When dissolved Ru in Nb2N (P-31m) (rich limits set by the pure elements or spontaneous vacancies, ignoring other compounds) is calculated with RPBE on r²SCAN geometries (remark: the same calculation in r2SCAN missed its lab check; this route is in doubt), the equilibrium activation energy for diffusion by the Nb vacancy mechanism, relative to its most stable site (Nb-rich limit) is 4.97 eV and the Q (V_Nb mechanism, equilibrium, N-rich, from the most stable site) is 3.75 eV. We ran PBEsol on r²SCAN geometries on dissolved W in Nb4N3 (No. 139) (rich limits set by the pure elements or spontaneous vacancies, ignoring other compounds) (remark: the same calculation in r2SCAN missed its lab check) and found that its equilibrium activation energy for diffusion by the Nb vacancy mechanism, relative to its most stable site (Nb-rich limit) is 5.84 eV and its Q (V_Nb mechanism, equilibrium, N-rich, from the most stable site) is 3.80 eV.